Computed values

Within ωB97M-V/SMD//B3LYP-D4 with no outer waters, the [Zn(NH3)6]2+ cation in aqueous media (geometry: octahedral, multiplicity: 1) is found to have a Wiberg bond order of the Zn–NH3 bond of 0.12.

aqueous [Zn(NH3)3(OH)]⁺ (tetrahedral, singlet) was studied in ωB97M-V/SMD//B3LYP-D4 with no outer waters, where its Wiberg bond order of the Zn–NH3 bond equals 0.17 and its Wiberg bond order of the Zn–hydroxide bond equals 0.23.

Within ωB97M-V/SMD//B3LYP-D4 with no outer waters, the [Zn(NH3)4]2+ cation in aqueous media (tetrahedral, S = 0) is found to have a Wiberg bond order of the Zn–NH3 bond of 0.18.

the [Zn(NH3)3(H2O)3]2+ cation in aqueous media (distorted octahedral singlet complex) was studied in ωB97M-V/SMD//B3LYP-D4 with no outer waters, where its Wiberg bond order of the Zn–NH3 bond equals 0.16 and its Zn–OH₂ bond order (Wiberg) equals 0.08.